DFT results

| crystal | space group | functional | remark | ΔE_mix vs. Pmma CuGeO₃ and Pmma CuSnO₃ [meV per atom] |
|---|---|---|---|---|
| orthorhombic Cu₂SnGeO₆ | #25 | r2SCAN+rVV10 | doubtful: it includes the strain energy of another functional's geometry | 89.66 |